First-principles data

formula & system & theory & remark & result \\
\hline
reaction of adsorbed cyclo[CH(O)CHCHCHCH] with adsorbed O to adsorbed cyclo[CCH(O)CHCHCH] and OH on Ru(10-15) & - & harmonic transition-state theory on RPBE//rev-vdW-DF2 & - & log10 of the forward rate constant in s⁻¹ (200 °C, per site at unit coverages) -7.7; log10 of the forward rate constant in s⁻¹ (300 °C, per site at unit coverages) -4.0; log10 of the forward rate constant in s⁻¹ (400 °C, per site at unit coverages) -1.4; log10 of the backward rate constant in s⁻¹ (300 °C, per site at unit coverages) 2.1 \\
decomposition of surface-bound CF2O to surface-bound CF2 and oxygen adatom on W(110) & - & harmonic transition-state theory on optB88-vdW//rev-vdW-DF2 & the same calculation in rev-vdW-DF2 missed its lab check on barriers & log10 of the forward rate constant in s⁻¹ (200 °C) 12.7; log10 of the forward rate constant in s⁻¹ (300 °C) 12.8; log10 of the forward rate constant in s⁻¹ (400 °C) 12.8; log10 of the backward rate constant in s⁻¹ (300 °C, per site at unit coverages) 1.6; log10 of the reaction probability per collision from the gas (300 °C) 0.0 \\
decomposition of surface-bound CH3Cl to surface-bound CH3 and chlorine adatom on Ni(111) & - & harmonic transition-state theory on r2SCAN+rVV10//rev-vdW-DF2 & the same calculation in rev-vdW-DF2 missed its lab check on barriers & log10 of the forward rate constant in s⁻¹ (200 °C) 10.8; log10 of the forward rate constant in s⁻¹ (300 °C) 11.3; log10 of the forward rate constant in s⁻¹ (400 °C) 11.7; log10 of the backward rate constant in s⁻¹ (300 °C, per site at unit coverages) -4.2; log10 of the reaction probability per collision from the gas (300 °C) 0.0 \\
reaction (EtCp)* → cyclo[C(CHCH3)CHCHCHCH]* + H* on Al/Ir-terminated IrAl(110) & - & harmonic transition-state theory on rev-vdW-DF2 & this method missed its lab check on barriers & log10 of the forward rate constant in s⁻¹ (200 °C) 11.5; log10 of the forward rate constant in s⁻¹ (300 °C) 11.7; log10 of the forward rate constant in s⁻¹ (400 °C) 11.9; log10 of the backward rate constant in s⁻¹ (300 °C, per site at unit coverages) 7.0 \\
the reaction Al(CH3)2Cl* → Al(CH3)Cl* + CH3* on Al-terminated Al3Ta(110) & - & harmonic transition-state theory on optB88-vdW//rev-vdW-DF2 & the same calculation in rev-vdW-DF2 missed its lab check on barriers; the saddle has no imaginary mode on a rigid slab & log10 of the forward rate constant in s⁻¹ (200 °C) 8.6; log10 of the forward rate constant in s⁻¹ (300 °C) 9.4; log10 of the forward rate constant in s⁻¹ (400 °C) 10.0; log10 of the backward rate constant in s⁻¹ (300 °C, per site at unit coverages) 9.9; log10 of the reaction probability per collision from the gas (300 °C) 0.0 \\
the reaction CF3C(O)O* → CF2C(O)O* + F* on Rh(211) & - & harmonic transition-state theory on rev-vdW-DF2 & this method missed its lab check on barriers & log10 of the forward rate constant in s⁻¹ (200 °C) -0.3; log10 of the forward rate constant in s⁻¹ (300 °C) 2.1; log10 of the forward rate constant in s⁻¹ (400 °C) 3.8; log10 of the backward rate constant in s⁻¹ (300 °C, per site at unit coverages) -0.3 \\
the reaction BF2* → BF* + F* on Mo(110) & - & harmonic transition-state theory on optB88-vdW//rev-vdW-DF2 & the same calculation in rev-vdW-DF2 missed its lab check on barriers & log10 of the forward rate constant in s⁻¹ (200 °C) 9.6; log10 of the forward rate constant in s⁻¹ (300 °C) 10.1; log10 of the forward rate constant in s⁻¹ (400 °C) 10.5; log10 of the backward rate constant in s⁻¹ (300 °C, per site at unit coverages) 5.8 \\
decomposition of surface-bound CF2O to surface-bound CFO and fluorine adatom on Ir(211) & - & harmonic transition-state theory on r2SCAN+rVV10//rev-vdW-DF2 & the same calculation in rev-vdW-DF2 missed its lab check on barriers & log10 of the forward rate constant in s⁻¹ (200 °C) 10.0; log10 of the forward rate constant in s⁻¹ (300 °C) 10.5; log10 of the forward rate constant in s⁻¹ (400 °C) 10.8; log10 of the backward rate constant in s⁻¹ (300 °C, per site at unit coverages) -0.9; log10 of the reaction probability per collision from the gas (300 °C) 0.0 \\
CH2OH* → CHOH* + H* on Ni/Si-terminated NiSi(111) & - & harmonic transition-state theory on RPBE//rev-vdW-DF2 & the barrier may be too low, as DFT didn't follow the whole path & log10 of the forward rate constant in s⁻¹ (200 °C) 2.4; log10 of the forward rate constant in s⁻¹ (300 °C) 4.3; log10 of the forward rate constant in s⁻¹ (400 °C) 5.7; log10 of the backward rate constant in s⁻¹ (300 °C, per site at unit coverages) 5.6 \\
the reaction SiI3OC(CH3)(CHC(CH3)(O))* → acac* + SiI3* on Si-terminated IrSi(011) (axes b < a < c) & acac: acetylacetonate & harmonic transition-state theory on optB88-vdW//rev-vdW-DF2 & the same calculation in rev-vdW-DF2 missed its lab check on barriers; a lower, chelated state may have been missed; only an estimate, as no saddle converged; further bonds break past the saddle & log10 of the forward rate constant in s⁻¹ (200 °C) 3.9; log10 of the forward rate constant in s⁻¹ (300 °C) 5.4; log10 of the forward rate constant in s⁻¹ (400 °C) 6.5 \\
splitting of chemisorbed MoOI3 into adsorbed MoI3 and an oxygen adatom on Si-terminated MoSi2(112) with the tetragonal structure & - & harmonic transition-state theory on RPBE//rev-vdW-DF2 & the saddle has no imaginary mode on a rigid slab; further bonds break past the saddle & log10 of the forward rate constant in s⁻¹ (200 °C) 11.6; log10 of the forward rate constant in s⁻¹ (300 °C) 11.8; log10 of the forward rate constant in s⁻¹ (400 °C) 11.9; log10 of the backward rate constant in s⁻¹ (300 °C, per site at unit coverages) 3.6 \\
CH2NH2(ads) → CH2(ads) + NH2(ads) on mixed-terminated (N/Ti) TiN(100) & - & harmonic transition-state theory on r2SCAN+rVV10//rev-vdW-DF2 & the same calculation in rev-vdW-DF2 missed its lab check on barriers & log10 of the forward rate constant in s⁻¹ (200 °C) 0.1; log10 of the forward rate constant in s⁻¹ (300 °C) 2.5; log10 of the forward rate constant in s⁻¹ (400 °C) 4.3; log10 of the backward rate constant in s⁻¹ (300 °C, per site at unit coverages) 7.2 \\
decomposition of surface-bound AlHI to surface-bound AlI and hydrogen adatom on Cu(111) & - & harmonic transition-state theory on rev-vdW-DF2 & this method missed its lab check on barriers; an adsorbate has partly split & log10 of the forward rate constant in s⁻¹ (200 °C) 10.0; log10 of the forward rate constant in s⁻¹ (300 °C) 10.4; log10 of the forward rate constant in s⁻¹ (400 °C) 10.8 \\
the reaction Ni(iPr-dad)* → Ni(CH3CH(CH2)NCHCHNCH(CH3)CH3)* + H* on Ni-terminated δ-Ni2Si(100) (axes b < a < c) & iPr-dad: 1,4-diisopropyl-1,4-diazabutadiene & harmonic transition-state theory on r2SCAN+rVV10//rev-vdW-DF2 & the same calculation in rev-vdW-DF2 missed its lab check on barriers & log10 of the forward rate constant in s⁻¹ (200 °C) 1.9; log10 of the forward rate constant in s⁻¹ (300 °C) 3.7; log10 of the forward rate constant in s⁻¹ (400 °C) 5.1; log10 of the backward rate constant in s⁻¹ (300 °C, per site at unit coverages) 8.2 \\
elementary step TiCl4* + AlH2* → AlH2Cl* + TiCl3* on Al-terminated Al3Ti(110) & - & harmonic transition-state theory on r2SCAN+rVV10//rev-vdW-DF2 & the same calculation in rev-vdW-DF2 missed its lab check on barriers; may include the slab's own magnetism & log10 of the forward rate constant in s⁻¹ (200 °C, per site at unit coverages) 9.9; log10 of the forward rate constant in s⁻¹ (300 °C, per site at unit coverages) 10.5; log10 of the forward rate constant in s⁻¹ (400 °C, per site at unit coverages) 10.9; log10 of the backward rate constant in s⁻¹ (300 °C, per site at unit coverages) 9.5 \\
splitting of chemisorbed SiI3 into adsorbed SiI2 and an iodine adatom on Si-terminated C54-type TiSi2(111) & - & harmonic transition-state theory on rev-vdW-DF2 & this method missed its lab check on barriers & log10 of the forward rate constant in s⁻¹ (200 °C) 11.5; log10 of the forward rate constant in s⁻¹ (300 °C) 11.7; log10 of the forward rate constant in s⁻¹ (400 °C) 11.8; log10 of the backward rate constant in s⁻¹ (300 °C, per site at unit coverages) 9.7 \\
C–H scission step C5H5(a) → cyclo[CCHCHCHCH](a) + H(a) on the CoAl(110) slab with Al/Co termination & - & harmonic transition-state theory on optB88-vdW//rev-vdW-DF2 & the same calculation in rev-vdW-DF2 missed its lab check on barriers & log10 of the forward rate constant in s⁻¹ (200 °C) 7.0; log10 of the forward rate constant in s⁻¹ (300 °C) 8.2; log10 of the forward rate constant in s⁻¹ (400 °C) 9.1; log10 of the backward rate constant in s⁻¹ (300 °C, per site at unit coverages) 7.8 \\
reaction SiH3Cl* → SiH3* + Cl* on Si-terminated ZrSi2(021) (axes c < a < b) & - & harmonic transition-state theory on optB88-vdW//rev-vdW-DF2 & the same calculation in rev-vdW-DF2 missed its lab check on barriers; DFT didn't follow the whole path & log10 of the forward rate constant in s⁻¹ (200 °C) 10.4; log10 of the forward rate constant in s⁻¹ (300 °C) 10.7; log10 of the forward rate constant in s⁻¹ (400 °C) 10.9; log10 of the backward rate constant in s⁻¹ (300 °C, per site at unit coverages) -1.6; log10 of the reaction probability per collision from the gas (300 °C) -1.0 \\